DFT results

1. C26H17I2NO4 [#2]: DFT (LDA) CBM effective mass 3.24 m_e
2. Cd5OTe4 [I-4m2], -3.6% uniaxial strain along [001]: DFT (r2SCAN) mean atomic volume 29.8 A^3/atom
3. MgGa6Al [#123], at 10 GPa: DFT (r2SCAN) computed electronic band gap 0.00 eV
4. CaCoNiGe2 [#119]: DFT (r2SCAN) formation energy -0.49 eV per atom
5. ZnIrH6 [#148]: SevenNet-l3i5 (machine-learned potential) (remark: doubtful: it relaxed to a cell whose proportions differ from the given one's by over 8%) Voigt–Reuss–Hill shear modulus 16.37 GPa, aggregate Young's modulus Y (VRH) 41.25 GPa, elastic constant C11 50.72 GPa, elastic constant C12 16.07 GPa, elastic constant C13 17.10 GPa, elastic constant C33 56.37 GPa
6. HfRuGa2 [Cmcm]: hybrid DFT (HSE06) density of states within about 0.2 eV of the Fermi energy 0.537 states/eV per atom
7. Zr4MoGa3 [#140]: HSE12s density of states within about 0.4 eV of the Fermi energy 0.764 states/eV per atom
8. Mn2CuNiSe4 [#111]: DFT-PBEsol formation energy -0.25 eV per atom